With transition-state theory on r²SCAN+rVV10, we obtain for the reaction Hf(MeCp)2Me(OMe) → C14H19HfO* + H* (by C-H scission; Hf(MeCp)2Me(OMe) = methoxo(methyl)bis(methylcyclopentadienyl)hafnium) at a full inhibitor layer of ethanol (bound by EtOH → C2H5O* + ½ H2; 6.7 per nm²), less one molecule per cell, on clean W(110) (supercell area 1.48 nm², p_gas = 10 Pa) (remark: not checked against measurements; the reference layer relaxed to a lower form; with estimated vibrations) an Ea(from adsorbed state, 250 °C) in the Arrhenius rate law of 1.80 eV, a lg(A/s⁻¹) for the forward reaction of the adsorbed reactant, T = 250 °C of 10.7, a lg(k/s⁻¹) for the reaction starting from the adsorbed state, 250 °C of -6.6 and a log10 of the fraction of impinging molecules that react at 250 °C of -19.6.
With transition-state theory on r²SCAN+rVV10, we obtain for the reaction C5H13O2Si* + H2O → C5H14O2Si + OH* at a full inhibitor layer of trimethoxy(propyl)silane (bound by Si(nPr)(OMe)3 → SiC5H13O2* + CH2O* + ½ H2; 2.0 per nm²) on bare Mo(110) (1.54 nm² cell, gas at 10 Pa) (remark: this method missed its lab check on layers' densities and losses; the saddle may be that of another motion) an Ea(from adsorbed state, 250 °C) in the Arrhenius rate law of 0.47 eV, a lg(A/s⁻¹) for the forward reaction of the adsorbed reactant, T = 250 °C of 13.4, a lg(k/s⁻¹) for the reaction starting from the adsorbed state, 250 °C of 8.9 and a log10 of the fraction of impinging molecules that react at 250 °C of -2.7.
Calculations on the reaction O-H* + Hf(NMe2)4 → O-Hf(NMe2)3* + HNMe2 (Hf(NMe2)4 = tetrakis(dimethylamido)hafnium) at a full inhibitor layer of (diethylamino)trimethylsilane (bound by SiMe3(NEt2) + H* → SiC3H9* + C4H11N; 2.5 per nm²) on a-HfO2 (6.7 OH/nm²) (supercell area 1.19 nm², p_gas = 10 Pa) with transition-state theory on optB88-vdW//r²SCAN+rVV10 (remark: not checked against measurements; one patch of a glass that a learned potential made; the top may be a constrained point on the way into the layer; with estimated vibrations) yield an Ea(from adsorbed state, 250 °C) in the Arrhenius rate law of 1.48 eV, a lg(k/s⁻¹) for the reaction starting from the adsorbed state, 250 °C of -4.4 and a log10 of the fraction of impinging molecules that react at 250 °C of -13.5.
With transition-state theory on HSE06-D3(BJ)//r²SCAN+rVV10, we obtain for the reaction O-H* + MoCl5 → O-MoCl4* + HCl at a full inhibitor layer of 3-hexyne (bound by hexyne + H* → C6H11*; 2.7 per nm²), less one molecule per cell, on a-TiO2 (4.1 OH/nm²) (supercell area 1.46 nm², p_gas = 10 Pa) (remark: not checked against measurements; an unconfirmed saddle; its electronic state is in doubt; one patch of a glass that a learned potential made; with estimated vibrations) an Ea(from adsorbed state, 400 °C) in the Arrhenius rate law of 1.09 eV, a lg(k/s⁻¹) for the reaction starting from the adsorbed state, 400 °C of 5.0, a log10 of the back-reaction rate constant in s⁻¹ at 400 °C of 9.4 and a log10 of the fraction of impinging molecules that react at 400 °C of -1.3.
Calculations on the reaction O-H* + SiH2I2 → O-SiH2I* + HI on amorphous SiO2 with a methylated surface, used as a model of SiOCH, having 2.8 Si-CH3 and 1.4 OH per square nanometer (supercell area 1.45 nm², p_gas = 10 Pa) with transition-state theory on r²SCAN+rVV10 (remark: this method missed its lab check on sticking probabilities; one patch of a glass that a learned potential made; the slab may have a lower form) yield an Ea(from adsorbed state, 250 °C) in the Arrhenius rate law of 0.82 eV, a lg(A/s⁻¹) for the forward reaction of the adsorbed reactant, T = 250 °C of 11.2, a lg(k/s⁻¹) for the reaction starting from the adsorbed state, 250 °C of 3.3, a log10 of the back-reaction rate constant in s⁻¹ at 250 °C of 0.8 and a log10 of the fraction of impinging molecules that react at 250 °C of -9.4.
Calculations on the reaction N-H* + HfCp(NMe2)3 → N-Hf(C5H5)(NMe2)2* + HNMe2 (HfCp(NMe2)3 = (cyclopentadienyl)tris(dimethylamido)hafnium) at a full inhibitor layer of acetylacetone (enol) (bound by Hacac + NH2* → C5H7O2* + NH3; 3.4 per nm²), less one molecule per cell, on amorphous Si3N4 with 4.3 NH2 and 4.3 NH per nm² (1.16 nm² cell, gas at 10 Pa) with transition-state theory on r²SCAN+rVV10 (remark: not checked against measurements; from a constrained structure, not a true saddle; its edge-sharing tetrahedra may be unusually reactive; one patch of a glass that a learned potential made; the slab has a lower form; with estimated vibrations) yield an Ea(from adsorbed state, 250 °C) in the Arrhenius rate law of 2.14 eV, a lg(A/s⁻¹) for the forward reaction of the adsorbed reactant, T = 250 °C of 11.0, a lg(k/s⁻¹) for the reaction starting from the adsorbed state, 250 °C of -9.6 and a log10 of the fraction of impinging molecules that react at 250 °C of -21.0.
With transition-state theory on rev-vdW-DF2//r²SCAN+rVV10, we obtain for the reaction Hf(NEtMe)4 → C12H31HfN4* + H* (by C-H scission; Hf(NEtMe)4 = tetrakis(ethylmethylamido)hafnium) at a full inhibitor layer of butanethiol (bound by BuSH → C4H9S* + ½ H2; 5.7 per nm²), less one molecule per cell, on clean Ru(0001) (supercell area 1.57 nm², p_gas = 10 Pa) (remark: not checked against measurements; with estimated vibrations) an Ea(from adsorbed state, 250 °C) in the Arrhenius rate law of 1.93 eV, a lg(k/s⁻¹) for the reaction starting from the adsorbed state, 250 °C of -8.9, a log10 of the back-reaction rate constant in s⁻¹ at 250 °C of 8.6 and a log10 of the fraction of impinging molecules that react at 250 °C of -24.3.
With transition-state theory on r²SCAN+rVV10, we obtain for the reaction O-H* + MoOCl4 → O-MoOCl3* + HCl on W native oxide, modeled as a-WO3 with 4.1 OH/nm² (supercell area 1.46 nm², p_gas = 10 Pa) (remark: this method missed its lab check on sticking probabilities; a lower path may exist; one patch of a glass that a learned potential made; the saddle may be that of another motion) an Ea(from adsorbed state, 250 °C) in the Arrhenius rate law of 0.81 eV, a lg(A/s⁻¹) for the forward reaction of the adsorbed reactant, T = 250 °C of 13.2, a lg(k/s⁻¹) for the reaction starting from the adsorbed state, 250 °C of 5.3, a log10 of the back-reaction rate constant in s⁻¹ at 250 °C of 7.6 and a log10 of the fraction of impinging molecules that react at 250 °C of -3.4.
Calculations on the reaction BuPO3H2 → O2P(OH)Bu* + H* (by O-H scission; BuPO3H2 = butylphosphonic acid) on bare C54-TiSi2(001) (1.57 nm² cell, gas at 10 Pa) with transition-state theory on optB88-vdW//r²SCAN+rVV10 (remark: r2SCAN+rVV10 missed its lab check on sticking probabilities; the slab has a lower form) yield an Ea(from adsorbed state, 250 °C) in the Arrhenius rate law of 0.38 eV, a lg(k/s⁻¹) for the reaction starting from the adsorbed state, 250 °C of 10.1 and a log10 of the fraction of impinging molecules that react at 250 °C of 0.0.
Calculations on the reaction MoF6 → MoF6* (between the inhibitors) at a full inhibitor layer of butanal (bound by butanal → C4H7O* + ½ H2; 5.6 per nm²), less one molecule per cell, on TiN (100), bare (supercell area 1.78 nm², p_gas = 10 Pa) with transition-state theory on rev-vdW-DF2//r²SCAN+rVV10 (remark: not checked against measurements; a lower path may exist; from a constrained structure, not a true saddle; the top may be a constrained point on the way into the layer; with estimated vibrations) yield an Ea(from adsorbed state, 400 °C) in the Arrhenius rate law of 1.92 eV, a lg(k/s⁻¹) for the reaction starting from the adsorbed state, 400 °C of 0.2, a log10 of the back-reaction rate constant in s⁻¹ at 400 °C of 1.1 and a log10 of the fraction of impinging molecules that react at 400 °C of 0.0.
With transition-state theory on r²SCAN+rVV10, we obtain for the reaction Mo(CO)6 → Mo(CO)5* + CO at a full inhibitor layer of butylamine (bound by BuNH2 + OH* → C4H10N* + H2O; 3.6 per nm²), less one molecule per cell, on a-Al2O3 (7.2 OH/nm²) (supercell area 1.11 nm², p_gas = 10 Pa) (remark: not checked against measurements; an unconfirmed saddle; one patch of a glass that a learned potential made; the slab has a lower form; with estimated vibrations) an Ea(from adsorbed state, 250 °C) in the Arrhenius rate law of 1.08 eV, a lg(A/s⁻¹) for the forward reaction of the adsorbed reactant, T = 250 °C of 12.4, a lg(k/s⁻¹) for the reaction starting from the adsorbed state, 250 °C of 2.0, a log10 of the back-reaction rate constant in s⁻¹ at 250 °C of 12.3 and a log10 of the fraction of impinging molecules that react at 250 °C of -9.2.
Calculations on the reaction O-H* + HfCl4 → O-HfCl3* + HCl at a full inhibitor layer of butanethiol (bound by BuSH + OH* → C4H9S* + H2O; 3.0 per nm²), less one molecule per cell, on hydroxylated monoclinic ZrO2(-111), with 4.5 bridging OH per nm² (1.33 nm² cell, gas at 10 Pa) with transition-state theory on optB88-vdW//r²SCAN+rVV10 (remark: not checked against measurements; from a constrained structure, not a true saddle; the products lie above the transition state; with estimated vibrations) yield an Ea(from adsorbed state, 250 °C) in the Arrhenius rate law of 0.78 eV, a lg(k/s⁻¹) for the reaction starting from the adsorbed state, 250 °C of 5.6 and a log10 of the fraction of impinging molecules that react at 250 °C of 0.0.